DFT results

compound, symmetry, theory, average ħω_LO [meV]
ordered Mg0.25Zn0.75O, Cm, r2SCAN, 73
Ba2Nb2TeO10, Pbca, r2SCAN, 57
NaSm3GeS7, P63, r2SCAN, 32
cadmium beryllium selenide (CdBeSe2), Pmn21, r2SCAN, 34
In2(BF4)F, Cm, r2SCAN+rVV10 and r2SCAN, 26
orthorhombic Ca2Ge, -, r2SCAN, 23
La-Au-Bi compound La3Au3Bi4, I-43d, r2SCAN+rVV10 and r2SCAN, 13
tin oxide (Sn2O3), R-3, r2SCAN+rVV10 and r2SCAN, 65
ordered Mg0.5Cd0.5Se0.5S0.5, P3m1, r2SCAN+rVV10 and r2SCAN, 37
Li9NS3, Pm-3m, r2SCAN, 52
indium aluminum arsenide (In2AlAs3), I-4m2, r2SCAN+rVV10 and r2SCAN, 32
PtGeSeS2, C2/m, r2SCAN+rVV10 and r2SCAN, 35
lanthanum tin oxide (La2SnO5), Pbam, r2SCAN, 64
BeCdGe2As4, I-4, r2SCAN, 31
perovskite RbCaH3, -, r2SCAN, 84
Rb3BAs2, C2/c, r2SCAN+rVV10 and r2SCAN, 16